Calculated properties

reaction IrCl* → Ir* + Cl* on Ir(111) precovered with 7.8 CO per nm², periodic surface cell of 1.03 square nanometres by RPBE//rev-vdW-DF2 (remark: this method puts whole depositions too far uphill; the layer rearranges into a higher form than its reference, and a lower one may exist) -> ΔE of reaction with adsorbates at infinite separation 1.13 eV
ordered Hf₀.₅Zr₀.₅O₂ (Pc, #7), point defect Si(Hf), polar orthorhombic phase, Hf and Zr in alternate (001) planes, charge +1, spin 1/2, about C1 symmetry, nucleus: Zr with 7 O at 2.10 to 2.22 Å, 2.14 Å from the atom with the most spin by DD-PBE0 on HSE06 geometries (remark: the isotropic part is numerically unsure by about 3 MHz; the isotropic part lacks core polarization) -> isotropic component of the ⁹¹Zr hyperfine tensor 8.01 MHz
gaseous 2,2,2-trifluoroethanol (CF3CH2OH), F atom (bonded to C; one of 3 alike), in the isolated-molecule limit by r²SCAN on r²SCAN+rVV10 geometries -> ground-state QTAIM charge of F -0.67 e, q_Bader(F) with the core hole (hole charge included) 0.08 e, spread of the F 1s initial-state shifts across like atoms (highest minus lowest) 0.09 eV
bare Cu(111), H2O adsorbed on a full inhibitor layer of butylphosphonic acid (bound by BuPO3H2 → PC4H10O3* + ½ H2; 5.4 per nm²), 1.48 nm² cell by r²SCAN+rVV10 (remark: this method missed its lab check on layers' densities and losses; includes a rearrangement of the surface) -> adsorption energy of the intact molecule, negative when bound -0.20 eV
surface reaction N₂H₄(ads) + F(ads) → NH₂NH(ads) + HF(ads) on Mo(110) bearing 10.7 preadsorbed F per nm², periodic surface cell of 1.12 square nanometres by rev-vdW-DF2 (remark: not checked against measurements; the layer rearranges into a higher form than its reference, and a lower one may exist; an adsorbed state may be short-lived; the layer has a lower arrangement that the search missed) -> ΔE of reaction with adsorbates at infinite separation 0.51 eV
adsorbed BH₃ on Ni(111) by RPBE//rev-vdW-DF2 (remark: the same calculation in rev-vdW-DF2 missed its lab check) -> Ead (negative = bound) -1.65 eV
Rh(243) slab (Fm-3m, #225), miscut from (111), without reconstruction by r²SCAN+rVV10 on rescaled PBEsol geometries (remark: not checked against measurements; run without spin, though a magnetic state lies lower) -> surface energy per unit area 2.96 J/m²
TiAlN₂ (I4₁/amd, #141), Siᵢ diffusion, ordered alloy by optB86b-vdW on r²SCAN geometries (remark: not checked against measurements; a lower, disordered structure isn't counted) -> migration energy along [100] 1.28 eV, migration barrier in all three dimensions 1.30 eV, dissolution energy of Si at the rate-limiting saddle point (reference: bulk silicon) 10.19 eV
aqueous conversion of [VO(OH)3(H2O)]⁻ (distorted trigonal bipyramidal, doublet) to [VO(OH)3]⁻ (tetrahedral, doublet), H₂O(l) used to balance the equation by LC-ωPBE-D3(BJ)/SMD//B3LYP-D4 with no outer waters (remark: not checked against measurements) -> standard Gibbs energy change at 25 °C 5.0 kJ/mol
amorphous InGaZnO₄ quenched at 270 K/ps, O atom (bonded to 1 In, 1 Ga and 1 Zn; 2.59 Å from the defect) at an O vacancy holding one H (charge +1; as H on metal; the missing O was bonded to 2 In and 2 Ga; nearest metals Ga at 1.9 Å, In at 2.2 Å, Ga at 2.6 Å, In at 2.8 Å and In at 3.5 Å) by HSE06 on r²SCAN geometries (remark: such values missed their lab check; a learned potential made the glass) -> oxygen-17 quadrupolar coupling C_Q 5.87 MHz
single Sn atom on a freestanding hexagonal-phase SiO₂ bilayer, pristine, at the first-order saddle point of the penetration path by r²SCAN+rVV10 -> E_def of the sheet 0.70 eV
Al₂O₃ on arsenic-terminated (001) In₀.₅Ga₀.₅As, mean line of the regular Ga atoms inside the In0.5Ga0.5As in a stack by HSE06 ΔSCF (remark: one small model of the interface; the alloy is an ordered stand-in) -> Ga 2p binding energy relative to gas-phase GaCl₃ (solid referenced to the In₀.₅Ga₀.₅As valence band maximum, gas to the vacuum level) -9.56 eV